r2SCAN+D4 predicts that Cu2InGaO4 (No. 187) has a bulk elastic modulus of 156 GPa.

DFT-PBEsol predicts that Li3Ag2F5 (Immm) has an electron band mass of 0.90 m_e.

DFT-r2SCAN predicts that NaCl-type CdTe has a DOS near E_F (about ±0.4 eV) of 0.282 states/eV per atom and an energy relative to wurtzite of 168.5 meV per atom.

PBE+D3(BJ) predicts that SnSSe (No. 156) (in the unit cell of GeSSe) has a calculated minimum direct energy gap of 1.349 eV.

rev-vdW-DF2 predicts that ordered TiS1.5Se0.5 (No. 156) (biaxial ε_∥ = +1.5%, (0001) plane) has a calculated VBM–CBM gap of 0.0 eV.

PET-OMAD-S+D3(BJ) (machine-learned potential) predicts that AgCuS (No. 62) (+1.5% strain applied along the [010] axis) (remark: doubtful: it relaxed to a cell whose proportions differ from the given one's by over 8%) has a strain energy of 1.359 meV per atom and a longitudinal stress in uniaxial tension (+) or compression (−) of 1.873 GPa.

SevenNet-0 (machine-learned potential) predicts that MgAlCH (No. 123) (-1.5% strain applied along the [110] axis) (remark: doubtful: it relaxed to a cell whose proportions differ from the given one's by over 8%) has a V/N of 10 Å³ per atom.

DFT-PBE predicts that ordered HgSe0.5Te0.5 (No. 156) has a V/N of 34 Å³ per atom.

AM05 predicts that LiCu3Ru2S6 (No. 12) has a calculated VBM–CBM gap of 0.0 eV.

DFT-PBE predicts that CdHgBeTe3 (No. 156) (-1.5% strain applied along the [1-100] axis) has a strain averaged over the two transverse directions of 0.459 %.

DFT-PBE gives BaSeO4 (No. 216) a calculated VBM–CBM gap of 3.3 eV.

GW (G0W0 from PBE) gives YScInN3 (No. 156) (-1% strain applied along the [0001] axis) a calculated minimum direct energy gap of 2.916 eV.

DFT-PBEsol gives Ag6InSn (No. 123) (biaxial ε_∥ = -4.5%, (001) plane) (remark: doubtful) a strain energy of 25.79 meV per atom.

DFT-PBE predicts that HfSi3O8 (No. 65) has a calculated VBM–CBM gap of 3.4 eV.

SevenNet-l3i5 (machine-learned potential) predicts that IrCu7 (No. 123) (-0.75% strain applied along the [110] axis) has a strain energy of 0.285 meV per atom and a longitudinal stress in uniaxial tension (+) or compression (−) of -1.007 GPa.

DFT-PBE gives CaSrTi2O6 (No. 123) a calculated density of 4.435 g/cc, an average nearest-neighbor distance of 2.109 Å, a lattice parameter along the a axis of 3.911 Å, a lattice constant c of 7.819 Å and an avg. NN distance at the Ca site (12 neighbors) of 2.745 Å.